r2SCAN meta-GGA predicts that AgPdAs2O7 in C2 has an energy above the hull (EAH) of 60 meV atom⁻¹, a cohesive energy E_c of 3.87 eV/atom and a ρ of 5.56 g/cm³.
r2SCAN+U gives CrLa2MnO6 in P-1 a single-crystal elastic constant C24 of -0.8 GPa, a single-crystal elastic constant C25 of -3.0 GPa, a single-crystal elastic constant C26 of -12.6 GPa, a single-crystal elastic constant C34 of -6.1 GPa, a single-crystal elastic constant C35 of 4.4 GPa and a single-crystal elastic constant C36 of -7.8 GPa.
r2SCAN meta-GGA gives CrMnNi14 in P4/mmm a d_NN(Ni–Ni) of 2.45 Å, a closest Cr–Ni contact distance of 2.48 Å and a closest Mn–Ni contact distance of 2.48 Å.
r2SCAN+rVV10 predicts that FeH3C4PO4 in Cc has a calculated VBM–CBM gap of 3.71 eV.